{"compound": "Si-I", "system": "substitutional bismuth neighboring substitutional carbon (Bi(Si)–C(Si)), charge 0, spin 1/2, about C3v symmetry, nucleus: Si with 4 Si at 2.35 to 2.36 Å, 5.6 Å from the atom with the most spin, mean of 3 alike", "method": "PBEsol on HSE06 geometries", "spin density integrated over the atom's Voronoi cell [electrons]": 0.009}
{"compound": "amorphous ternary oxide containing indium and zinc in a mole ratio of 2 to 1", "system": "In atom (with a share of the trapped electrons; neighbours O at 2.11, 2.13 and 2.25 Å; nearest metal In at 2.80 Å; 1.73 Å from the defect) at an O vacancy (charge 0; the missing O was bonded to 3 In; nearest metals In at 1.7 Å, In at 2.3 Å, In at 2.5 Å, In at 3.0 Å and In at 3.2 Å)", "method": "HSE06 on r²SCAN geometries", "remark": "such values missed their lab check, which had only other elements; a learned potential made the glass; the structure isn't a minimum in HSE06", "quadrupole coupling constant C_Q of ¹¹⁵In [MHz]": -287, "asymmetry parameter of the nuclear quadrupole interaction": 0.72}
{"compound": "Ge(100)-(2×1), with one H on each dimer atom", "system": "etch step (*Ge)2(*GeH)Ge• + F2(g) → (*Ge)2(*GeH)GeF + F(g) (the dangling bond taking F from F2), 1.28 nm² cell", "method": "r²SCAN+rVV10", "remark": "other bonds change too", "zero-point energy correction to the reaction energy from separated reactants to separated products [eV]": -0.01}
{"compound": "C_N at the Σ5 (210)[001] symmetrical tilt grain boundary in B1 TiN", "system": "area per solute atom of 0.80 nm²", "method": "DFT-PBEsol", "remark": "not checked against measurements", "solute segregation energy to the energetically preferred site from a substitutional site in bulk TiN (negative if bound) [eV]": -0.04}
{"compound": "monoclinic HfO2", "space_group": "P2_1/c", "system": "nitrogen incorporated on the oxygen sublattice neighboring the oxygen vacancy (N(O)–V(O)), on O bonded to 4 Hf at 2.20 Å on average and O bonded to 3 Hf at 2.08 Å on average, magnetization 1 μB per cell at charge +2 and 0 μB per cell at charge +1, not the lowest-energy form at charge +2", "method": "HISS", "remark": "one charge is never the lowest (negative U); this method missed its lab check", "charge-state transition level (+1/+2) referenced to the VBM [eV]": 1.39, "charge-state transition level (+1/+2) under the CBM [eV]": 5.18}
{"compound": "α-cristobalite SiO2(101) with 4.9 single silanols per nm²", "system": "reaction Al-O-H* + AlMe3 → Al-O-AlMe2* + CH4 (next cycle's ligand exchange; following O-H* + AlMe3 → O-AlMe2* + CH4 and then O-AlMe2* + H2O → O-AlMe(OH)* + CH4 and then O-AlMe(OH)* + H2O → O-Al(OH)2* + CH4; the grafted Al is bonded to one O and one OH of the surface), 1.63 nm² cell", "method": "transition-state theory on HSE06-D3(BJ)//r²SCAN+rVV10", "remark": "r2SCAN+rVV10 missed its lab check on barriers; a barrierless path may exist; the reference surface relaxed to a lower form; the starting fragment isn't quite the equation's", "log10 of the rate constant (s⁻¹) for reaction from the adsorbed state at 100 °C": 8.5, "log10 of the rate constant (s⁻¹) for reaction from the adsorbed state at 200 °C": 9.5, "log10 of the rate constant (s⁻¹) for reaction from the adsorbed state at 300 °C": 10.2, "log10 of the rate constant (s⁻¹) for reaction from the adsorbed state at 400 °C": 10.7}
{"compound": "Si vacancy with added 4 H near the interface of pseudomorphic Si0.75Ge0.25 on Si(001)", "system": "3.4 Å from interface 1 on the Si0.75Ge0.25 side", "method": "DFT-HSE06", "remark": "one site in one model; a nearby site is lower; a lower state of another sort isn't counted; not checked against measurements", "binding energy (positive if bound) relative to 4 separate atoms of interstitial H 8.3 Å into the Si0.75Ge0.25 (Fermi level at the VBM of Si0.75Ge0.25) [eV]": 7.17}
{"compound": "β-Ga2O3", "space_group": "C2/m", "system": "bromine incorporated on the oxygen sublattice (Br(O)), charge +2, spin 1/2, on the O site with 3 Ga at a mean 1.91 Å, about C1 symmetry, nucleus: Ga with 6 O at 1.92 to 2.16 Å, 2.16 Å from the atom with the most spin", "method": "DFT-HSE06", "remark": "this charge is never the stable one; the isotropic part lacks core polarization", "⁶⁹Ga isotropic hyperfine coupling [MHz]": -45.6, "axial hyperfine coupling constant b of ⁶⁹Ga (with A∥ = a + 2b) [MHz]": 2.06}
{"compound": "β-Si3N4(0001) with surface densities of 6.0 nm⁻² for NH2 and 6.0 nm⁻² for NH", "system": "band of the symmetric N-H stretch of NH2 bonded to Si (one mode per cell) at the reacting site after the step N-H* + HfCl4 → N-HfCl3* + HCl, cell area 1.5 nm²", "method": "DFT-PBEsol", "remark": "not checked against measurements; the product may have lower forms; rough, from few k-points", "infrared band strength per cell, summed over the two in-plane axes [km/mol]": 5.4}
{"compound": "wurtzite GaN", "space_group": "P6_3mc", "system": "calcium incorporated on the gallium sublattice neighboring cadmium incorporated on the gallium sublattice (Ca(Ga)–Cd(Ga)), spin magnetic moments of 0 and 1 μB in charge states 0 and -1, respectively", "method": "DFT-HSE06", "remark": "the spin is unsure; may be a broken-symmetry spin state; from an extrapolated curve; such values missed their lab check", "Franck–Condon shift d_FC in charge state 0, from the geometry of charge state -1 [eV]": 0.50, "electron–phonon coupling strength (Huang–Rhys factor) in charge state 0, from the geometry of charge state -1": 14}
{"compound": "Ag_1 on clean InP(110)", "method": "transition-state theory on r²SCAN+rVV10", "remark": "this method missed its lab check on barriers", "hopping rate per path in the easiest direction at 25 °C [s⁻¹]": 4.3e+07, "hopping rate per path in the easiest direction at 100 °C [s⁻¹]": 3.4e+08, "hopping rate per path in the easiest direction at 250 °C [s⁻¹]": 3.7e+09, "hopping rate per path in the easiest direction at 400 °C [s⁻¹]": 1.4e+10}
{"compound": "B4C", "space_group": "Cm", "system": "selenium incorporated on the carbon sublattice (Se(C)), Wyckoff 2a site with 6 B neighbours, mean distance 1.74 Å, chemical potentials set to the elemental phases", "method": "rev-vdW-DF2 with HSE06 band edges", "remark": "not converged with the cell's size; not checked against measurements", "E_form (E_F at midgap) [eV]": 5.76, "favoured charge state with the Fermi energy at the middle of the band gap [e]": 0.00}
{"compound": "Hf(NH2)CpCl2 adsorbed on Hf/N-terminated HfN(100)", "method": "rev-vdW-DF2", "shortest Hf–N bond length between adsorbate and surface [Å]": 2.28, "shortest adsorbate-surface Hf-Hf bond length [Å]": 3.08, "shortest C–Hf bond length between adsorbate and surface [Å]": 2.82, "shortest Cl–Hf bond length between adsorbate and surface [Å]": 2.56, "shortest N–Hf bond length between adsorbate and surface [Å]": 2.24, "length of the longest Hf-C bond within the adsorbed species [Å]": 2.55}
{"compound": "hydroxylated bixbyite In2O3(111), with 3.4 bridging OH per nm²", "system": "band of the symmetric In-O stretch of OH bonded to three In (mixed with the In-O stretch of OH bonded to Hf and In; one mode per cell) at the reacting site after the step O-H* + HfCl4 → O-HfCl3* + HCl, 1.8 nm² cell", "method": "rev-vdW-DF2", "remark": "such values missed their lab check in r2SCAN+rVV10; noisy force constants; the product may have lower forms; less sure, as it couples to atoms that were held", "ω_harm [cm⁻¹]": 386}
{"compound": "reaction Mo(CH2CHCH2)Cp(CO)2* + O* → MoCp(CO)2* + CH2CH(CH2)O* on Mo(111)", "method": "rev-vdW-DF2", "remark": "this method missed its lab check; a lower path, on which other bonds change too, may exist; the barrier may be far too high, as the path may not begin at the reactant's lowest pose; only an estimate, as no saddle converged", "activation energy relative to the separately adsorbed reactants [eV]": 1.46}
{"compound": "unsupported 6-cation-layer HfO2 (-111) slab cleaved from the monoclinic P21/c phase", "system": "2 × H2O on each surface, 2 La replacing Hf with 1 O vacancy per 44 Å², dopants in the midplane layers", "method": "r²SCAN+rVV10", "remark": "not checked against measurements", "dopant-induced mean bond-vector change of cation layer 1 (counted from each surface and averaged over both faces) [Å]": 0.06, "dopant-induced mean bond-vector change of cation layer 2 (counted from each surface and averaged over both faces) [Å]": 0.11, "dopant-induced mean bond-vector change of cation layer 3 (counted from each surface and averaged over both faces) [Å]": 0.43}
{"compound": "sapphire (Al2O3)", "system": "carbon incorporated on the aluminum sublattice neighboring germanium incorporated on the aluminum sublattice (C(Al)–Ge(Al)), charge -1, spin 1/2, about C3 symmetry, nucleus: Al with 6 O at 1.84 to 2.00 Å, 4.4 Å from the atom with the most spin, mean of 3 alike", "method": "r²SCAN on HSE06 geometries", "remark": "this charge is never the stable one; the isotropic part lacks core polarization", "isotropic component of the aluminum-27 hyperfine interaction [MHz]": 7.29, "b(²⁷Al) = (A_∥ − A_iso)/2 [MHz]": 0.59}
{"compound": "N on O's site near the interface of amorphous Al2O3 on amorphous InGaZnO4", "system": "5.2 Å into the amorphous Al2O3 from interface 2, at a site bonded to 3 Al", "method": "DFT-HSE06", "remark": "one site in one model; a nearby site is lower; a lower state of another sort isn't counted; includes a wider rearrangement of the stack; not converged with the cell's size; an unsure charge correction; this method missed its lab check; includes rebonding", "mass-weighted displacement ΔQ between charge states +4 and 0 [amu^½ Å]": 30.7}
{"compound": "4H-SiC", "space_group": "P6_3mc", "system": "rhodium interstitial (Rh(i)), 4H polytype, charge 0, spin 1/2, about C1 symmetry, nucleus: Si with 4 C at 1.78 to 1.89 Å, 5.3 Å from the atom with the most spin", "method": "DD-PBE0 on HSE06 geometries", "remark": "the isotropic part lacks core polarization", "isotropic ²⁹Si hyperfine parameter A_iso [MHz]": -18.5, "axial spin-dipolar term b of the ²⁹Si A-tensor (A∥ = a_iso + 2b) [MHz]": -2.57}
{"compound": "reaction Ru(hfac)2(CO)2* → Ru(hfac)2(CO)* + CO* on Ru(0001) precovered with 13.2 Al per nm²", "system": "1.59 nm² cell, hfac: hexafluoroacetylacetonate", "method": "optB88-vdW//rev-vdW-DF2", "remark": "the same calculation in rev-vdW-DF2 missed its lab check on clean surfaces' barriers; the surface itself rearranges; the search may have missed a lower arrangement of the layer; it binds differently on the clean surface", "TS energy shift, covered minus clean surface, gas-referenced [eV]": 0.33}
{"compound": "AlN", "space_group": "P6_3mc", "system": "interstitial Be at the threading mixed (a+c) dislocation, 1/3⟨11-23⟩ dislocation on (1-100), line parallel to [0001], energetically preferred core among those found, defect–defect distance along the line 10.0 Å", "method": "DFT-r2SCAN", "remark": "this method missed its lab check in Si; the core shifts or is rebuilt, so it depends on the defects' spacing; may not be converged with the cell's size", "defect–dislocation interaction energy at E_F = E_g/2 above the VBM, attraction counted as positive, charge 0 at the core and +2 in bulk [eV]": 4.59, "defect–dislocation binding energy for q = +2, positive for attraction [eV]": 3.54, "defect–dislocation binding energy for q = +1, positive for attraction [eV]": 4.23, "defect–dislocation binding energy for q = 0, positive for attraction [eV]": 6.56}
{"compound": "Si2H6 on pristine cubic (bixbyite) Y2O3(111)", "system": "not dissociated, surface concentration 0.52E14 cm-2", "method": "r²SCAN+rVV10", "remark": "at best metastable, as a reacted form is lower in r2SCAN+rVV10", "adsorption-induced change in vacuum level, ΔE_vac [eV]": 0.30}
{"compound": "gas-phase dissociative electron attachment e⁻ + TiH(vinyl)3 → TiH(vinyl)2 + C2H3⁻", "method": "CCSD(T)//ωB97X-D3(BJ)", "remark": "not checked against measurements; some of this molecule's thresholds have a large triples correction", "thermochemical threshold at 0 K [eV]": 2.31}
{"compound": "TaB2", "space_group": "P6/mmm", "system": "interstitial fluorine (F(i)) diffusion, transport along [001], the axis of lowest mobility", "method": "RPBE + harmonic transition-state theory on rescaled r²SCAN geometries and vibrations", "remark": "not checked against measurements; the real crystal is probably full of vacancies, unlike this ideal one; most of the impurity would be trapped at vacancies, so a measured diffusivity would be lower", "log₁₀ D (D in m²/s) at 100 °C": -19.9, "log₁₀ D (D in m²/s) at 400 °C": -13.6, "log₁₀ D (D in m²/s) at 800 °C": -10.7, "activation energy for diffusion from the Arrhenius slope at 400 °C [eV]": 1.05, "base-10 logarithm of the Arrhenius prefactor for diffusion in m²/s at 400 °C": -5.7}